DFT results

Formula & Symmetry & Theory & Magnetic moment [μB/atom] \\
\hline
Hf$_7$Rh$_3$ & P6$_3$mc & DFT (r2SCAN) & 0.00 \\